Q: What does rev-vdW-DF2//r2SCAN+rVV10 give for the etch step *RhBr + *Br → RhBr2(g) (the Rh is an adatom, and takes Br from the terrace) on Br-covered Rh(111) (4.0 Br atoms per nm² on the terrace) (in-plane supercell area: 0.99 nm2) (remark: not checked against measurements; another form of the site takes a further ligand with no barrier; its electronic state is in doubt; r2SCAN+rVV10's magnetism here may be an artefact; the open-shell product is less sure)?
A: The reaction energy to the separated products is 4.09 eV.

Task: estimate the optB88-vdW//r2SCAN+rVV10 result for the reaction Ru(chd)(CO)3 → Ru(chd)(CO)2* + CO* (Ru(chd)(CO)3 = tricarbonyl(1,3-cyclohexadiene)ruthenium) at a full inhibitor layer of pyridine (bound by pyridine → C5H4N* + ½ H2; 4.5 per nm²) on clean TiN (100) facet (1.78 nm² periodic slab model) (remark: not checked against measurements).
Answer: reaction energy from the separated reactants to the adsorbed products 0.84 eV